When La2Zn6Si3 (space group P-62m) is calculated with r2SCAN meta-GGA, the La 5d partial density of states at the Fermi level per eV per La atom is 0.20, the La 4f partial density of states at the Fermi level per eV per La atom is 0.028, the Zn 3d partial density of states at the Fermi level per eV per Zn atom is 0.003 and the Si 3p partial density of states at the Fermi level per eV per Si atom is 0.045.
We ran r²SCAN+rVV10 shifted to the HSE06 gap on Rb2ReCl4F2 (space group C2/m) and found that its optical absorption edge at 1 μm⁻¹ (direct transitions only) is 3.05 eV, its calculated absorption onset relative to the band gap is 0.11 eV, its optical absorption edge at 10 μm⁻¹ (direct transitions only) is 3.50 eV, its α at 589 nm (direct transitions only) is 0.00 per μm and its ideal PCE at 0.5 μm absorber thickness (direct transitions only) is 2.2 %.